Calculated properties

## isolated system of two neutral rhenium atoms, lowest electronic state found
scalar-relativistic r2SCAN results
highest occupied orbital energy (1 Å apart): -4.53 eV
highest occupied orbital energy (1.1 Å apart): -4.36 eV
highest occupied orbital energy (1.2 Å apart): -4.22 eV
highest occupied orbital energy (1.3 Å apart): -3.88 eV
highest occupied orbital energy (1.4 Å apart): -3.42 eV
highest occupied orbital energy (1.5 Å apart): -3.63 eV

## isolated In⁰–Sb⁰ atom pair, lowest electronic state found
scalar-relativistic r2SCAN results
highest occupied orbital energy (0.8 Å apart): -2.16 eV
highest occupied orbital energy (0.9 Å apart): -2.13 eV
highest occupied orbital energy (1 Å apart): -5.04 eV
highest occupied orbital energy (1.1 Å apart): -6.66 eV
highest occupied orbital energy (1.2 Å apart): -7.03 eV
highest occupied orbital energy (1.3 Å apart): -6.67 eV

## an isolated pair of neutral Na and Sr atoms, lowest electronic state found
scalar-relativistic r2SCAN results
highest occupied orbital energy (0.2 Å apart): -4.51 eV
highest occupied orbital energy (0.25 Å apart): -3.61 eV
highest occupied orbital energy (0.3 Å apart): -4.72 eV
highest occupied orbital energy (0.35 Å apart): -4.10 eV
highest occupied orbital energy (0.4 Å apart): -3.82 eV
highest occupied orbital energy (0.45 Å apart): -3.58 eV

## isolated Pd⁰–Sb⁰ atom pair, lowest electronic state found
scalar-relativistic r2SCAN results
highest occupied orbital energy (2.4 Å apart): -4.93 eV

## isolated Sc⁰–Ga⁰ atom pair, lowest electronic state found
scalar-relativistic r2SCAN results
highest occupied orbital energy (1.8 Å apart): -3.79 eV
highest occupied orbital energy (2 Å apart): -3.55 eV
highest occupied orbital energy (2.2 Å apart): -3.51 eV
highest occupied orbital energy (2.4 Å apart): -3.94 eV

## isolated S⁰–Sc⁰ atom pair, lowest electronic state found
scalar-relativistic r2SCAN results
highest occupied orbital energy (0.15 Å apart): -6.24 eV
highest occupied orbital energy (0.2 Å apart): -5.36 eV
highest occupied orbital energy (0.25 Å apart): -4.14 eV
highest occupied orbital energy (0.3 Å apart): -3.51 eV
highest occupied orbital energy (0.35 Å apart): -3.16 eV
highest occupied orbital energy (0.4 Å apart): -1.99 eV

## isolated He⁰–Ta⁰ atom pair, lowest electronic state found
scalar-relativistic r2SCAN results
highest occupied orbital energy (1.4 Å apart): -4.23 eV
highest occupied orbital energy (1.5 Å apart): -4.21 eV
highest occupied orbital energy (1.6 Å apart): -3.08 eV
highest occupied orbital energy (1.8 Å apart): -3.11 eV
highest occupied orbital energy (2 Å apart): -4.30 eV
highest occupied orbital energy (2.2 Å apart): -4.38 eV

## isolated Be⁰–Cl⁰ atom pair, lowest electronic state found
scalar-relativistic r2SCAN results
highest occupied orbital energy (0.07 Å apart): -2.57 eV
highest occupied orbital energy (0.1 Å apart): -2.69 eV
highest occupied orbital energy (0.125 Å apart): -2.79 eV
highest occupied orbital energy (0.15 Å apart): -2.70 eV
highest occupied orbital energy (0.2 Å apart): -2.57 eV
highest occupied orbital energy (0.25 Å apart): -2.49 eV

## isolated Re⁰–Hg⁰ atom pair, lowest electronic state found
scalar-relativistic r2SCAN results
highest occupied orbital energy (1 Å apart): -4.91 eV
highest occupied orbital energy (1.1 Å apart): -5.11 eV
highest occupied orbital energy (1.2 Å apart): -5.27 eV
highest occupied orbital energy (1.3 Å apart): -4.97 eV
highest occupied orbital energy (1.4 Å apart): -4.50 eV
highest occupied orbital energy (1.5 Å apart): -4.42 eV

## an isolated pair of neutral K and Co atoms, lowest electronic state found
scalar-relativistic r2SCAN results
highest occupied orbital energy (1.1 Å apart): -5.56 eV
highest occupied orbital energy (1.2 Å apart): -4.38 eV
highest occupied orbital energy (1.3 Å apart): -3.53 eV
highest occupied orbital energy (1.4 Å apart): -2.94 eV
highest occupied orbital energy (1.5 Å apart): -2.53 eV
highest occupied orbital energy (1.6 Å apart): -3.25 eV

## isolated C⁰–Cd⁰ atom pair, lowest electronic state found
scalar-relativistic r2SCAN results
highest occupied orbital energy (0.45 Å apart): -5.18 eV
highest occupied orbital energy (0.5 Å apart): -4.57 eV
highest occupied orbital energy (0.6 Å apart): -5.67 eV
highest occupied orbital energy (0.7 Å apart): -5.64 eV
highest occupied orbital energy (0.8 Å apart): -5.74 eV
highest occupied orbital energy (0.9 Å apart): -5.90 eV

## isolated Kr⁰–Sr⁰ atom pair, lowest electronic state found
scalar-relativistic r2SCAN results
highest occupied orbital energy (0.7 Å apart): -3.58 eV
highest occupied orbital energy (0.8 Å apart): -2.92 eV
highest occupied orbital energy (0.9 Å apart): -2.29 eV
highest occupied orbital energy (1 Å apart): -3.01 eV
highest occupied orbital energy (1.1 Å apart): -2.32 eV
highest occupied orbital energy (1.2 Å apart): -2.64 eV

## isolated K⁰–Se⁰ atom pair, lowest electronic state found
scalar-relativistic r2SCAN results
highest occupied orbital energy (0.5 Å apart): -3.56 eV
highest occupied orbital energy (0.6 Å apart): -2.83 eV
highest occupied orbital energy (0.7 Å apart): -3.37 eV
highest occupied orbital energy (0.8 Å apart): -4.13 eV
highest occupied orbital energy (0.9 Å apart): -2.73 eV
highest occupied orbital energy (1 Å apart): -1.79 eV

## an isolated pair of neutral Ne and Ge atoms, lowest electronic state found
scalar-relativistic r2SCAN results
highest occupied orbital energy (0.15 Å apart): -3.12 eV
highest occupied orbital energy (0.2 Å apart): -3.52 eV
highest occupied orbital energy (0.25 Å apart): -2.67 eV
highest occupied orbital energy (0.3 Å apart): -3.08 eV
highest occupied orbital energy (0.35 Å apart): -3.49 eV
highest occupied orbital energy (0.4 Å apart): -4.29 eV

## isolated Co⁰–As⁰ atom pair, lowest electronic state found
scalar-relativistic r2SCAN results
highest occupied orbital energy (0.6 Å apart): -4.57 eV
highest occupied orbital energy (0.7 Å apart): -5.09 eV
highest occupied orbital energy (0.8 Å apart): -5.52 eV
highest occupied orbital energy (0.9 Å apart): -4.76 eV
highest occupied orbital energy (1 Å apart): -4.87 eV
highest occupied orbital energy (1.1 Å apart): -4.46 eV

## an isolated pair of neutral B and Cd atoms, lowest electronic state found
scalar-relativistic r2SCAN results
highest occupied orbital energy (0.125 Å apart): -6.20 eV
highest occupied orbital energy (0.15 Å apart): -6.16 eV
highest occupied orbital energy (0.2 Å apart): -5.26 eV
highest occupied orbital energy (0.25 Å apart): -5.45 eV
highest occupied orbital energy (0.3 Å apart): -5.05 eV
highest occupied orbital energy (0.35 Å apart): -4.59 eV

## an isolated pair of neutral Rh and Pb atoms, lowest electronic state found
scalar-relativistic r2SCAN results
highest occupied orbital energy (1.5 Å apart): -3.85 eV
highest occupied orbital energy (1.6 Å apart): -3.99 eV
highest occupied orbital energy (1.8 Å apart): -4.20 eV
highest occupied orbital energy (2 Å apart): -4.22 eV
highest occupied orbital energy (2.2 Å apart): -3.98 eV
highest occupied orbital energy (2.4 Å apart): -4.15 eV

## an isolated pair of neutral Si and Ge atoms, lowest electronic state found
scalar-relativistic r2SCAN results
highest occupied orbital energy (0.2 Å apart): -4.15 eV
highest occupied orbital energy (0.25 Å apart): -3.54 eV
highest occupied orbital energy (0.3 Å apart): -3.03 eV
highest occupied orbital energy (0.35 Å apart): -2.43 eV
highest occupied orbital energy (0.4 Å apart): -2.62 eV
highest occupied orbital energy (0.45 Å apart): -3.23 eV

## isolated N⁰–Cl⁰ atom pair, lowest electronic state found
scalar-relativistic r2SCAN results
highest occupied orbital energy (0.35 Å apart): -5.06 eV
highest occupied orbital energy (0.4 Å apart): -4.93 eV
highest occupied orbital energy (0.45 Å apart): -4.75 eV
highest occupied orbital energy (0.5 Å apart): -4.56 eV
highest occupied orbital energy (0.6 Å apart): -3.93 eV
highest occupied orbital energy (0.7 Å apart): -5.11 eV

## isolated N⁰–Cr⁰ atom pair, lowest electronic state found
scalar-relativistic r2SCAN results
highest occupied orbital energy (0.1 Å apart): -3.60 eV
highest occupied orbital energy (0.125 Å apart): -3.33 eV
highest occupied orbital energy (0.15 Å apart): -3.16 eV
highest occupied orbital energy (0.2 Å apart): -2.97 eV
highest occupied orbital energy (0.25 Å apart): -2.88 eV
highest occupied orbital energy (0.3 Å apart): -2.86 eV

## isolated B⁰–Cl⁰ atom pair, lowest electronic state found
scalar-relativistic r2SCAN results
highest occupied orbital energy (0.07 Å apart): -3.08 eV
highest occupied orbital energy (0.1 Å apart): -3.01 eV
highest occupied orbital energy (0.125 Å apart): -2.89 eV
highest occupied orbital energy (0.15 Å apart): -2.86 eV
highest occupied orbital energy (0.2 Å apart): -1.33 eV
highest occupied orbital energy (0.25 Å apart): -1.90 eV

## isolated I⁰–Ta⁰ atom pair, lowest electronic state found
scalar-relativistic r2SCAN results
highest occupied orbital energy (0.4 Å apart): -5.23 eV
highest occupied orbital energy (0.45 Å apart): -4.77 eV
highest occupied orbital energy (0.5 Å apart): -5.44 eV
highest occupied orbital energy (0.6 Å apart): -4.74 eV
highest occupied orbital energy (0.7 Å apart): -4.36 eV
highest occupied orbital energy (0.8 Å apart): -4.23 eV

## isolated Xe⁰–Pb⁰ atom pair, lowest electronic state found
scalar-relativistic r2SCAN results
highest occupied orbital energy (2.6 Å apart): -3.78 eV
highest occupied orbital energy (2.8 Å apart): -3.85 eV
highest occupied orbital energy (3 Å apart): -3.91 eV
highest occupied orbital energy (3.25 Å apart): -3.99 eV

## an isolated pair of neutral K and Zn atoms, lowest electronic state found
scalar-relativistic r2SCAN results
highest occupied orbital energy (0.2 Å apart): -2.89 eV
highest occupied orbital energy (0.25 Å apart): -4.46 eV
highest occupied orbital energy (0.3 Å apart): -4.45 eV
highest occupied orbital energy (0.35 Å apart): -4.87 eV
highest occupied orbital energy (0.4 Å apart): -4.69 eV
highest occupied orbital energy (0.45 Å apart): -3.51 eV

## isolated O⁰–Ti⁰ atom pair, lowest electronic state found
scalar-relativistic r2SCAN results
highest occupied orbital energy (0.4 Å apart): -1.30 eV
highest occupied orbital energy (0.45 Å apart): -3.10 eV
highest occupied orbital energy (0.5 Å apart): -3.10 eV
highest occupied orbital energy (0.6 Å apart): -2.96 eV
highest occupied orbital energy (0.7 Å apart): -2.79 eV
highest occupied orbital energy (0.8 Å apart): -2.76 eV

## an isolated pair of neutral Kr and Cd atoms, lowest electronic state found
scalar-relativistic r2SCAN results
highest occupied orbital energy (0.7 Å apart): -2.06 eV
highest occupied orbital energy (0.8 Å apart): -2.68 eV
highest occupied orbital energy (0.9 Å apart): -3.00 eV
highest occupied orbital energy (1 Å apart): -3.27 eV
highest occupied orbital energy (1.1 Å apart): -3.45 eV
highest occupied orbital energy (1.2 Å apart): -3.54 eV

## isolated system of two neutral tellurium atoms, lowest electronic state found
scalar-relativistic r2SCAN results
highest occupied orbital energy (2.4 Å apart): -5.42 eV

## isolated Se⁰–Hf⁰ atom pair, lowest electronic state found
scalar-relativistic r2SCAN results
highest occupied orbital energy (0.8 Å apart): -3.54 eV
highest occupied orbital energy (0.9 Å apart): -3.97 eV
highest occupied orbital energy (1 Å apart): -3.50 eV
highest occupied orbital energy (1.1 Å apart): -3.77 eV
highest occupied orbital energy (1.2 Å apart): -3.85 eV
highest occupied orbital energy (1.3 Å apart): -3.61 eV

## an isolated pair of neutral V and Kr atoms, lowest electronic state found
scalar-relativistic r2SCAN results
highest occupied orbital energy (0.6 Å apart): -3.15 eV
highest occupied orbital energy (0.7 Å apart): -4.34 eV
highest occupied orbital energy (0.8 Å apart): -4.25 eV
highest occupied orbital energy (0.9 Å apart): -4.72 eV
highest occupied orbital energy (1 Å apart): -4.37 eV
highest occupied orbital energy (1.1 Å apart): -4.40 eV

## an isolated pair of neutral P and Au atoms, lowest electronic state found
scalar-relativistic r2SCAN results
highest occupied orbital energy (0.25 Å apart): -5.75 eV
highest occupied orbital energy (0.3 Å apart): -4.45 eV
highest occupied orbital energy (0.35 Å apart): -6.64 eV
highest occupied orbital energy (0.4 Å apart): -6.75 eV
highest occupied orbital energy (0.45 Å apart): -7.07 eV
highest occupied orbital energy (0.5 Å apart): -7.58 eV

## isolated Ga⁰–Pt⁰ atom pair, lowest electronic state found
scalar-relativistic r2SCAN results
highest occupied orbital energy (0.8 Å apart): -3.85 eV
highest occupied orbital energy (0.9 Å apart): -4.16 eV
highest occupied orbital energy (1 Å apart): -4.16 eV
highest occupied orbital energy (1.1 Å apart): -3.51 eV
highest occupied orbital energy (1.2 Å apart): -4.30 eV
highest occupied orbital energy (1.3 Å apart): -4.56 eV

## an isolated pair of neutral H and Zr atoms, lowest electronic state found
scalar-relativistic r2SCAN results
highest occupied orbital energy (0.05 Å apart): -3.89 eV
highest occupied orbital energy (0.07 Å apart): -4.02 eV
highest occupied orbital energy (0.1 Å apart): -4.03 eV
highest occupied orbital energy (0.125 Å apart): -4.02 eV
highest occupied orbital energy (0.15 Å apart): -4.02 eV
highest occupied orbital energy (0.2 Å apart): -4.03 eV